First-principles data

PET-OMat-S (machine-learned potential) run on Sb2AlP2As (space group P-3m1) finished: shear modulus (Hill average) = 40.34 GPa, Young's modulus (Hill average) = 104.0 GPa, elastic constant C11 = 131.2 GPa, elastic constant C12 = 52.20 GPa, elastic constant C13 = 62.16 GPa, elastic constant C33 = 126.0 GPa
PET-OMat-S (machine-learned potential) run on Cu6 Sc1 Zr1 (space group P4/mmm) finished: shear modulus (Hill average) = 35.73 GPa, Young's modulus (Hill average) = 98.55 GPa, elastic constant C11 = 183.5 GPa, elastic constant C12 = 94.89 GPa, elastic constant C13 = 126.3 GPa, elastic constant C33 = 160.1 GPa
rVV10 run on Sn2As2Te5 (space group P-3m1) finished: shear modulus (Hill average) = 24.57 GPa, Young's modulus (Hill average) = 61.07 GPa, elastic constant C11 = 79.70 GPa, elastic constant C12 = 20.57 GPa, elastic constant C13 = 28.12 GPa
PET-OMat-S (machine-learned potential) run on CsCaSbCl6 (space group P312) finished: shear modulus (Hill average) = 4.20 GPa, Young's modulus (Hill average) = 11.26 GPa, elastic constant C11 = 22.72 GPa, elastic constant C12 = 13.85 GPa, elastic constant C13 = 7.99 GPa, elastic constant C33 = 11.24 GPa